[r²SCAN] MgZr2CN2 (P-3m1): atomic volume = 12.1 A^3/atom